Task: estimate the r2SCAN with HSE06 band edges result for Nb on Hf's site in Ag2HfF6 (P-62m) (in the growth that favours it most) (remark: further charges may be stable).
Answer: E_f(q = +1, E_F = E_VBM) -1.04 eV, E_f(q = 0, E_F = E_VBM) 2.43 eV and E_f(q = -1, E_F = E_VBM) 7.57 eV

Q: What does DFT-r2SCAN give for MgHgO2 (C2/c)?
A: The unsigned quadrupole coupling constant (QCC) of Hg is 643 MHz and the Hg NQR frequency ν_NQR (highest line) is 322 MHz.